DFT results

## Ga₀.₈₁₂₅Al₀.₁₈₇₅Sb/Ga₀.₃₁₂₅Al₀.₆₈₇₅Sb heterojunction (substrate: GaSb(001))
HSE06+SOC results
electron barrier from the first layer into the second: 0.314 eV
hole barrier from the first layer into the second: 0.222 eV
computed first layer's gap: 0.800 eV
computed second layer's gap: 1.34 eV

## BaTiO₃/SrHfO₃ heterojunction (substrate: LaScO₃(001))
a dielectric-dependent hybrid+SOC results
remark: this method failed a lab check: barrier for electrons
electron barrier from the first layer into the second: 2.42 eV

## Ge/Si heterojunction (substrate: Si₀.₅Ge₀.₅(110))
HSE06+SOC results
electron barrier from the first layer into the second: -0.392 eV
hole barrier from the first layer into the second: 0.819 eV
computed first layer's gap: 0.548 eV
computed second layer's gap: 0.975 eV
experimental value: the interface of Ge with Si: valence band offset 0.78 eV (Ge's edge is the higher, unstrained, derived from SiGe alloys assuming core levels as reference, spatially resolved EELS); the interface of Si with Ge: conduction band offset 0.26 eV (in size, capacitance-voltage)

## Hg0.0625Cd0.9375Se/ZnTe on GaSb(001)
HSE06+SOC results
electron barrier from the first layer into the second: 1.42 eV
hole barrier from the first layer into the second: -0.721 eV
computed first layer's gap: 1.26 eV
computed second layer's gap: 1.96 eV

## Zn₀.₈₇₅Mg₀.₁₂₅S₀.₁₂₅Te₀.₈₇₅/Cd₀.₈₁₂₅Mg₀.₁₈₇₅S₀.₁₈₇₅Se₀.₈₁₂₅ heterojunction (substrate: InP(001))
HSE06+SOC results
electron barrier from the first layer into the second: -1.15 eV
hole barrier from the first layer into the second: 0.988 eV
computed first layer's gap: 1.97 eV
computed second layer's gap: 1.81 eV

## AlP0.5625As0.4375/AlP heterojunction (substrate: AlP0.5625As0.4375(110))
HSE06+SOC results
electron barrier from the first layer into the second: -0.112 eV
hole barrier from the first layer into the second: 0.201 eV
computed first layer's gap: 2.07 eV
computed second layer's gap: 2.16 eV

## GaAs/AlAs₀.₄₃₇₅P₀.₁₈₇₅Sb₀.₃₇₅ heterojunction (substrate: GaAs(001))
HSE06+SOC results
electron barrier from the first layer into the second: 0.0111 eV
computed first layer's gap: 1.30 eV
computed second layer's gap: 1.20 eV

## Ge/CdS on ZnSe0.75Te0.25(110)
HSE06+SOC results
remark: this method failed a lab check: barrier for electrons
electron barrier from the first layer into the second: -0.177 eV
experimental value: the interface of Ge with CdS: conduction band offset 0 eV (in size, amorphous Ge on cleaved CdS, photoemission)

## Zn₀.₃₇₅Cd₀.₆₂₅S₀.₆₈₇₅Se₀.₃₁₂₅/Zn₀.₅₆₂₅Hg₀.₄₃₇₅Se heterojunction (substrate: InP(110))
HSE06+SOC results
electron barrier from the first layer into the second: -0.427 eV
hole barrier from the first layer into the second: -0.493 eV
computed first layer's gap: 1.90 eV
computed second layer's gap: 0.981 eV

## GaP/In0.25Al0.3125Ga0.4375As0.0625P0.9375 on GaP(001)
HSE06+SOC results
electron barrier from the first layer into the second: -0.256 eV
hole barrier from the first layer into the second: -0.0276 eV
computed first layer's gap: 2.22 eV
computed second layer's gap: 1.93 eV

## BaTiO₃/SrTiO₃ heterojunction (substrate: SrTiO₃(001))
a dielectric-dependent hybrid+SOC results
remark: this method failed a lab check: barrier for electrons
electron barrier from the first layer into the second: 0.174 eV

## PbTiO3/K0.5Ag0.5Ta0.75Sb0.25O3 on PrScO3(001)
a dielectric-dependent hybrid+SOC results
remark: this method failed a lab check: barrier for electrons
electron barrier from the first layer into the second: 0.359 eV

## Ge₀.₃₁₂₅Si₀.₆₈₇₅/Si heterojunction (substrate: Si₀.₇₅Ge₀.₂₅(001))
HSE06+SOC results
electron barrier from the first layer into the second: -0.252 eV
hole barrier from the first layer into the second: 0.204 eV
computed first layer's gap: 1.01 eV
computed second layer's gap: 0.961 eV

## Mg0.1875Zn0.8125O/ZnO on Al0.25Ga0.75N(0001)
HSE06+SOC results
electron barrier from the first layer into the second: -0.244 eV
computed first layer's gap: 2.84 eV
computed second layer's gap: 2.45 eV

## In0.1875Al0.3125Ga0.5As0.6875Sb0.3125/In0.625Ga0.375As on InP(001)
HSE06+SOC results
electron barrier from the first layer into the second: -0.639 eV
hole barrier from the first layer into the second: 0.113 eV
computed first layer's gap: 1.06 eV
computed second layer's gap: 0.536 eV

## β-Ga₂O₃/β-Al₀.₅In₀.₂₅Ga₁.₂₅O₃ heterojunction (substrate: β-Ga₂O₃(010))
a dielectric-dependent hybrid+SOC results
electron barrier from the first layer into the second: 0.230 eV
computed first layer's gap: 5.04 eV
computed second layer's gap: 5.17 eV

## AgNbO₃/BaTi₀.₅Zr₀.₅O₃ heterojunction (substrate: PbHf₀.₇₅Ge₀.₂₅O₃(001))
a dielectric-dependent hybrid+SOC results
remark: this method failed a lab check: barrier for electrons
electron barrier from the first layer into the second: 0.963 eV

## Ga₀.₁₂₅In₀.₈₇₅As/In₀.₈₁₂₅Al₀.₀₆₂₅Ga₀.₁₂₅As heterojunction (substrate: GaSb(001))
HSE06+SOC results
electron barrier from the first layer into the second: 0.0815 eV
hole barrier from the first layer into the second: 0.0192 eV
computed first layer's gap: 0.218 eV
computed second layer's gap: 0.319 eV

## LaScO₃/Bi₀.₅Y₀.₅ScO₃ heterojunction (substrate: GdScO₃(001))
a dielectric-dependent hybrid+SOC results
remark: this method failed a lab check: barrier for electrons
electron barrier from the first layer into the second: -1.16 eV

## Ga₀.₃₇₅Al₀.₆₂₅N/AlN heterojunction (substrate: AlN(0001))
HSE06+SOC results
electron barrier from the first layer into the second: 0.644 eV
computed first layer's gap: 4.69 eV
computed second layer's gap: 5.64 eV

## GaP₀.₃₇₅As₀.₆₂₅/Al₀.₅Ga₀.₅As₀.₆₂₅P₀.₃₇₅ heterojunction (substrate: GaAs(001))
HSE06+SOC results
electron barrier from the first layer into the second: -0.0267 eV
hole barrier from the first layer into the second: 0.306 eV
computed first layer's gap: 1.62 eV
computed second layer's gap: 1.90 eV

## Al₀.₃₁₂₅Ga₀.₆₈₇₅As₀.₄₃₇₅P₀.₅₆₂₅/Al₀.₅Ga₀.₅As₀.₈₁₂₅P₀.₁₈₇₅ heterojunction (substrate: GaAs(001))
HSE06+SOC results
electron barrier from the first layer into the second: 0.0980 eV
hole barrier from the first layer into the second: -0.00294 eV
computed first layer's gap: 1.82 eV
computed second layer's gap: 1.91 eV

## β-Ga₀.₅Al₁.₅O₃/β-Ga₁.₇₅Al₀.₂₅O₃ heterojunction (substrate: β-Al₀.₅Ga₁.₅O₃(010))
a dielectric-dependent hybrid+SOC results
electron barrier from the first layer into the second: -1.24 eV
computed first layer's gap: 6.78 eV
computed second layer's gap: 5.38 eV

## KSb₀.₅Ta₀.₅O₃/Pb₀.₅Sr₀.₅TiO₃ heterojunction (substrate: CaZr₀.₇₅Ti₀.₂₅O₃(001))
a dielectric-dependent hybrid+SOC results
remark: this method failed a lab check: barrier for electrons
electron barrier from the first layer into the second: -0.965 eV